* a-InGaZnO4, O atom (bonded to 2 In, 1 Ga and 1 Zn; 3.56 Å from the defect) at interstitial H (charge -1; as a hydroxyl; nearest metals In at 2.6 Å, Zn at 2.6 Å, Ga at 2.7 Å, In at 2.7 Å and In at 2.7 Å): LAK on r2SCAN geometries (remark: such values missed their lab check; a learned potential made the glass; metals trap two of the electrons, and in HSE06 such forms are almost never as stable as charge +1) C_Q(¹⁷O) 1.69 MHz
* amorphous In-Ga-Zn oxide (In:Ga:Zn = 2:1:2), O atom (bonded to 1 In, 1 Ga and 2 Zn; 3.98 Å from the defect) at interstitial H (charge -1; as H on metal; nearest metals In at 1.8 Å, In at 2.0 Å, In at 3.0 Å, Ga at 3.0 Å and Zn at 3.2 Å): HSE06 on r2SCAN geometries (remark: such values missed their lab check; a learned potential made the glass; usually not the lowest form at this charge) C_Q(¹⁷O) 3.56 MHz
* amorphous In-Ga-Zn oxide (In:Ga:Zn = 4:2:3), O atom (bonded to 2 In and 1 Zn; 3.39 Å from the defect) at interstitial H (charge -1; as H on metal; nearest metals In at 2.0 Å, In at 2.0 Å, In at 2.3 Å, Zn at 3.0 Å and Zn at 3.0 Å): r2SCAN (remark: such values missed their lab check; a learned potential made the glass; usually not the lowest form at this charge; includes a lasting rearrangement of the glass) C_Q(¹⁷O) 5.77 MHz, asymmetry parameter η of the electric field gradient tensor 0.34
* amorphous gallium-zinc oxide (1:1 Ga:Zn), O atom (bonded to 2 Ga and 1 Zn; 3.51 Å from the defect) at an O vacancy holding two H (charge +2; as one H on metal and a hydroxyl; the missing O was bonded to 2 Ga and 1 Zn; nearest metals Ga at 1.7 Å, Ga at 2.1 Å, Zn at 2.2 Å, Zn at 3.3 Å and Zn at 3.5 Å): HSE06 on r2SCAN geometries (remark: such values missed their lab check; a learned potential made the glass) C_Q(¹⁷O) 5.30 MHz
* amorphous Ga-Zn oxide (Ga:Zn = 2:1), O atom (bonded to 3 Ga; 3.82 Å from the defect) at an O vacancy (charge +2; the missing O was bonded to 3 Ga; nearest metals Ga at 2.0 Å, Ga at 2.2 Å, Ga at 2.4 Å, Zn at 3.1 Å and Ga at 3.1 Å): LAK on r2SCAN geometries (remark: such values missed their lab check; a learned potential made the glass) C_Q(¹⁷O) 5.78 MHz
* amorphous In-Zn oxide (In:Zn = 1:3), O atom (bonded to 2 In and 2 Zn; 3.47 Å from the defect) at an O vacancy (charge 0; the missing O was bonded to 2 In and 2 Zn; nearest metals Zn at 1.6 Å, Zn at 1.8 Å, In at 1.9 Å, In at 2.8 Å and Zn at 2.9 Å): HSE06 on r2SCAN geometries (remark: such values missed their lab check; a learned potential made the glass; the sign means little, as η is near 1) C_Q(¹⁷O) 2.19 MHz
* amorphous oxide with a metal composition of In:Ga:Zn = 2:3:1, O atom (bonded to 1 In, 1 Ga and 1 Zn; 3.51 Å from the defect) at an O vacancy (charge +2; the missing O was bonded to 2 In, 1 Ga and 1 Zn; nearest metals Ga at 1.7 Å, Zn at 2.1 Å, In at 2.4 Å, In at 2.5 Å and In at 3.5 Å): r2SCAN (remark: such values missed their lab check; a learned potential made the glass; includes a lasting rearrangement of the glass) C_Q(¹⁷O) 4.79 MHz, asymmetry parameter η of the electric field gradient tensor 0.73
* amorphous In-Ga-Zn oxide (In:Ga:Zn = 4:1:1), O atom (bonded to 2 In and 1 Ga; 2.84 Å from the defect) at interstitial H (charge -1; as a hydroxyl; nearest metals In at 2.4 Å, Zn at 2.6 Å, In at 2.8 Å, In at 2.8 Å and In at 3.1 Å): LAK on r2SCAN geometries (remark: such values missed their lab check; a learned potential made the glass; metals trap two of the electrons, and in HSE06 such forms are almost never as stable as charge +1; includes a lasting rearrangement of the glass) C_Q(¹⁷O) 5.30 MHz